the reaction SiI3OC(CH3)(CHC(CH3)(O))* → SiI2OC(CH3)(CHC(CH3)(O))* + I* on Ni/Si-terminated NiSi(010) (axes b < a < c) by harmonic transition-state theory on r2SCAN+rVV10//rev-vdW-DF2 (remark: the same calculation in rev-vdW-DF2 missed its lab check on barriers; the barrier may be too low, as DFT didn't follow the whole path; it probably has a faster way to split) → log10 of the reverse rate constant in s⁻¹ at 300 °C, per site at unit coverages -4.3, log10 of the reactive sticking coefficient at 300 °C 0.0
formation of Ir(CO)3* and CH2CCH2* from Ir(CH2CCH2)(CO)3* on iridium (111) precovered with CH3C at an areal density of 6.2 × 10¹⁴ cm⁻², A = 1.61 nm² by harmonic transition-state theory on r2SCAN+rVV10//rev-vdW-DF2 (remark: the same calculation in rev-vdW-DF2 missed its lab check on clean surfaces' barriers) → log10 of the reverse rate constant in s⁻¹ at 300 °C, per site at unit coverages 3.6